compound, space group, system, method, remark, result
InGaZnO4, P2/m, "W on In's site next to a vacancy of In, Ga and Zn ordered in rows, charge +1, spin 1/2, on the In site with 6 O at a mean 2.19 Å and the In site with 6 O at a mean 2.19 Å, about C1 symmetry, nucleus: Ga with 5 O at 1.87 to 2.16 Å, 4.78 Å from the atom with the most spin", DD-PBE0 on HSE06 geometries, -, C_Q(⁶⁹Ga) 7.81 MHz; spin-up minus spin-down electron count in the atom's Voronoi cell 0.000 electrons
wurtzite Al₀.₆₇Sc₀.₃₃N with 4.17% Si on the cation sublattice and 4.17% C on the anion sublattice, -, "zero pressure, one Al₃₀Sc₁₆Si₂C₂N₄₆ SQS, single-domain state", DFT-r2SCAN, not checked against measurements, "piezoelectric coefficient e33 2.40 C m⁻²; piezoelectric coefficient e31 -0.72 C m⁻²; piezoelectric coefficient e15 -0.23 C m⁻²; e31,f -2.10 C m⁻²"
gas-phase dissociative electron attachment e⁻ + CH2=C=O → CH2C + O⁻, -, parent molecule: ketene, PBE0-D3(BJ)//ωB97X-D3(BJ), not checked against measurements, 0 K thermochemical limit for the reaction 6.13 eV
rutile cell of 16 TiO₂ formula units with 2 Ti replaced with Sc and 1 O atom removed, -, "most stable of the configurations tested, unstressed, P1 space group", r²SCAN+rVV10, not checked against measurements; the rutile cell can't hold a distortion that may lower it, mean Ti–X distance (X = bonded atom) 1.936 Å; d_min of Ti bonds 1.761 Å; effective CN of Ti atoms 5.5; largest titanium shift from the ideal position 0.41 Å; mean Sc–X distance (X = bonded atom) 2.089 Å; d_min of Sc bonds 2.055 Å
4H-SiC, P6₃mc, "complex formed by hydrogen in an interstitial position and chlorine on the carbon site, 4H, defect at C(k), charge state +1 with S = 1/2, symmetry close to C1", r²SCAN on HSE06 geometries, -, total net spin on carbon atoms 0.25 electrons; total net spin on chlorine atoms 0.02 electrons; total net spin on hydrogen atoms 0.00 electrons; total net spin on silicon atoms 0.73 electrons
α-cristobalite SiO2(101) with 4.9 single silanols per nm², -, "etch step (*O)3Si(OH) + HF(g) + H2O(g) → (*O)2SiF(OH) + *OH + H2O(g) (HF breaking the Si-O back bond, with H2O as the proton's relay), 1.63 nm² cell", ωB97M-V//r²SCAN+rVV10, r2SCAN+rVV10 missed its lab check on barriers; a better way to the gas may need less, "highest overall barrier between any state and a later state, with the desorption step counted 1.21 eV"
gaseous Rh(acac), -, name: (acetylacetonato)rhodium, ωB97X-D3(BJ), a ground state's spin is unsure, zero-point energy correction 3.082 eV
β-Si₃N₄(0001) covered with NH₂ (6.0 nm⁻²) and NH (6.0 nm⁻²), -, "band of the symmetric C-H stretch of CH3 bonded to Si (one mode per cell) at the reacting site after the step N-H* + SiMe2(NMe2)2 → N-SiMe(NMe2)2* + CH4, simulation cell of 1.5 nm²", r²SCAN+rVV10, the product may have lower forms, ⟨d⟩ of the stretching bonds 1.095 Å; bond-projected interatomic force constant in Cartesian coordinates 29.9 eV/Å²
an O vacancy in amorphous Ga-Zn oxide (Ga:Zn = 5:1), -, "mean over sites, Fermi level at the conduction band minimum, against ½O2", DD-PBE0, a learned potential made the glass; not checked against measurements, energy required to form the defect in charge state +2 5.99 eV; energy required to form the defect in charge state 0 3.91 eV
"monoclinic ZrO₂(-111), hydroxylated (4.5 bridging OH per nm²)", -, "reaction O-H* + HfCp(OMe)3 → O-Hf(OMe)3* + CpH (HfCp(OMe)3 = (cyclopentadienyl)trimethoxohafnium), supercell area of 1.33 nm²", rev-vdW-DF2//r²SCAN+rVV10, r2SCAN+rVV10 missed its lab check on barriers, energy of the transition state with respect to the separated reactants -2.24 eV
a-InZnO (In:Zn = 1:1), -, "O atom (bonded to 2 In and 2 Zn; 3.15 Å from the defect) at interstitial H (charge -1; as H on metal; nearest metals In at 1.7 Å, In at 1.9 Å, In at 2.7 Å, In at 2.8 Å and In at 3.4 Å)", HSE06 on r²SCAN geometries, such values missed their lab check; a learned potential made the glass; usually not the lowest form at this charge, ¹⁷O QCC (C_Q) -3.44 MHz
"ZnO (wurtzite), Ca content 25% of cation sites", -, "fully relaxed, single Zn₃₆Ca₁₂O₄₈ SQS", r²SCAN+rVV10, -, "mean Born effective charge of Zn, ⊥ c 2.05 e; mean Z*_33 of Zn (3 ∥ c) 2.05 e; mean Born effective charge of Ca, ⊥ c 2.25 e; mean Z*_33 of Ca (3 ∥ c) 2.35 e; mean Born effective charge of O, ⊥ c -2.10 e; mean Z*_33 of O (3 ∥ c) -2.13 e"
amorphous indium gallium zinc oxide with an atomic ratio of In:Ga:Zn = 1:2:1, -, "O atom (bonded to 1 In and 3 Ga; 3.61 Å from the defect) at interstitial H (charge +1; as a hydroxyl; nearest metals Ga at 2.5 Å, In at 2.7 Å, Zn at 2.7 Å, In at 2.9 Å and Ga at 2.9 Å)", DFT-r2SCAN, "not checked against measurements; a learned potential made the glass; without the cell's charged background, about 0.2 eV higher per unit of positive charge; with the core hole its sign may differ", initial-state O 1s core-level binding energy shift relative to the O average in the defect-free film -0.17 eV; initial-state ΔBE(O 1s) vs. the same atom without the defect -0.10 eV
vapor-phase conversion of Ni(PF₃)₃ into NiH(NH₂)(PF₃)₃ via NH₃ oxidative addition, -, -, ωB97M-V//ωB97X-D3(BJ), "this method missed its lab check on transition metals' reaction enthalpies; a species has a lower, rearranged form; a species is a high-lying triplet, not what would really form", molar reaction enthalpy Δ_rH at T = 298 K 185.9 kJ/mol; Gibbs free energy of reaction at 100 °C and 1 bar 232.2 kJ/mol; Gibbs free energy of reaction at 200 °C and 1 bar 244.8 kJ/mol; Gibbs free energy of reaction at 300 °C and 1 bar 257.1 kJ/mol; Gibbs free energy of reaction at 400 °C and 1 bar 269.2 kJ/mol
interstitial H near the interface of amorphous HfO2 on amorphous Al2O3, -, "0.8 Å into the amorphous Al2O3 from interface 2, bonded to 1 O at charge +1, bonded to 2 Hf at charge -1", DFT-HSE06, "one site in one model; the H stays a proton, with its electrons on the stack's own atoms; a charge may be bound only by the small cell; this method missed its lab check", "177Hf isotropic hyperfine interaction at the main spin-bearing atom, charge state 0 166.3 MHz"
a-HfF₄, -, "reaction Hf* + 4 F* + 2 PMe3(g) → Hf vacancy + HfF4(PMe3)2(g) at a top Hf atom (originally bonded to 6 F), cell area 1.39 nm²", r²SCAN+rVV10, not checked against measurements; one site of one small amorphous model, energy of the overall reaction per atom removed 1.22 eV